Calculated properties

compound	space group	case	functional	remark	result
aluminum antimonide	F$\bar{4}$3m, No. 216	Sb knock-on, PKA bonded to 4 Al, 144-atom supercell, T = 0 K, recoil about 3° off [100] and 52° from the direction to a bonded neighbor, impact parameter 2.0 Å with the Al atom 4.7 Å ahead, single trajectory at a PKA energy of 13.1 eV	r2SCAN molecular dynamics	-	potential energy over the perfect crystal's (at 76.56 fs) 7.60 eV; potential energy over the perfect crystal's (at 114.23 fs) 9.36 eV; potential energy over the perfect crystal's (at 172.66 fs) 10.51 eV; potential energy over the perfect crystal's (at 255.45 fs) 10.00 eV; potential energy over the perfect crystal's (at 382.06 fs) 10.54 eV; potential energy over the perfect crystal's (at 576.85 fs) 10.00 eV
gallium antimonide	F$\bar{4}$3m, No. 216	Ga knock-on, E$_{recoil}$ = 6.91 eV, single run, T = 0 K, N = 144 atoms, CN = 4 (Sb), PKA direction [0.34 0.92 -1], 49° off the PKA→Sb bond vector, impact parameter b = 1.1 Å to Ga 4.2 Å ahead	r2SCAN molecular dynamics	-	potential energy over the perfect crystal's (at 58.66 fs) 3.07 eV; potential energy over the perfect crystal's (at 88.26 fs) 4.33 eV; potential energy over the perfect crystal's (at 130.11 fs) 5.35 eV; potential energy over the perfect crystal's (at 197.61 fs) 6.00 eV; potential energy over the perfect crystal's (at 295.11 fs) 5.95 eV; potential energy over the perfect crystal's (at 437.61 fs) 5.18 eV
As2 Ga1 In1	-	As knock-on, zinc blende with CuAu ordering, recoil atom bonded to 2 Ga and 2 In, 144-atom cell, T = 0 K, recoil about 3° off [1$\bar{1}$$\bar{1}$], 66° away from the closest nearest-neighbour bond direction, passing 2.3 Å from the As atom 3.7 Å ahead, one MD trajectory, recoil energy 10.9 eV	DFT (r2SCAN)	not checked against measurements	potential energy over the perfect crystal's (at the trajectory's highest frame) 9.22 eV
WS2	-	recoiling W atom, 2H polytype, bonded to 6 S, 150-atom cell at 0 K, at r2SCAN+rVV10's lattice, kicked along [-1 0.73 0.27 -0.02], 55° from pointing at a bonded neighbour, on a line that passes 0.8 Å from the W atom 3.1 Å ahead, one trajectory after a recoil of 51.4 eV	PBEsol on r2SCAN geometries	not checked against measurements	potential energy over the perfect crystal's (at the trajectory's highest frame) 37.00 eV
boron nitride	F$\bar{4}$3m, No. 216	B knock-on, PKA bonded to 4 N, 184-atom supercell, T = 0 K, recoil about 3° off [$\bar{1}$$\bar{1}$$\bar{1}$] and 68° from the direction to a bonded neighbor, impact parameter 0.2 Å with the N atom 4.7 Å ahead, single trajectory at a PKA energy of 61.6 eV	r2SCAN molecular dynamics	-	potential energy over the perfect crystal's (at 258.78 fs) 23.29 eV
Si2N2O	-	recoiling Si atom, sinoite structure, axes c < b < a, bonded to 3 N and 1 O, 200-atom cell at 0 K, kicked along [-0.32 1 -0.84], 36° from pointing at a bonded neighbour, on a line that passes 1.0 Å from the O atom 3.6 Å ahead, one trajectory after a recoil of 61.6 eV	r2SCAN molecular dynamics	-	potential energy over the perfect crystal's (at 36.97 fs) 38.74 eV; potential energy over the perfect crystal's (at 54.35 fs) 44.81 eV; potential energy over the perfect crystal's (at 81.57 fs) 42.65 eV; potential energy over the perfect crystal's (at 122.37 fs) 34.31 eV; potential energy over the perfect crystal's (at 183.96 fs) 32.47 eV; potential energy over the perfect crystal's (at 275.04 fs) 26.18 eV
hafnium oxide	-	Hf knock-on, baddeleyite-type P2_1/c (a < b < c, β = 99°), 7-fold coordinated by O, 192 atoms, T = 0 K, PKA direction [-0.6 -0.44 1], 25° from the direction toward a bonded neighbour, passing 0.9 Å from the O atom 2.0 Å ahead, one run at E$_{PKA}$ = 17.2 eV	RPBE on r2SCAN geometries	not checked against measurements; may be off, as a trajectory didn't conserve energy well	potential energy over the perfect crystal's (at the trajectory's highest frame) 11.64 eV
IGZO	-	O knock-on, layered, Ga/Zn-ordered structure, axes b < a < c, bonded to 3 In and 1 Zn, 182-atom cell at 0 K, kicked along [0.54 -0.85 1], 38° from pointing at a bonded neighbour, on a line that passes 0.7 Å from the O atom 4.7 Å ahead, one trajectory after a recoil of 18.8 eV	RPBE on r2SCAN geometries	not checked against measurements; may be off, as a trajectory didn't conserve energy well	potential energy over the perfect crystal's (at the trajectory's highest frame) 14.26 eV